First-principles data

* c-boron nitride, V_B–S_N pair, charge +1, spin 1/2, about Cs symmetry, nucleus: B with 3 N at 1.53 to 1.55 Å and 1 S at 1.89 Å, 3.08 Å from the atom with the most spin: DD-PBE0 on HSE06 geometries (remark: may be spin-contaminated) isotropic ¹¹B hyperfine coupling constant -21.4 MHz, axial part b of the boron-11 hyperfine tensor (where A∥ = a + 2b) -4.79 MHz, ¹¹B quadrupolar coupling constant CQ 1.11 MHz, Voronoi atomic spin population ρ -0.056 electrons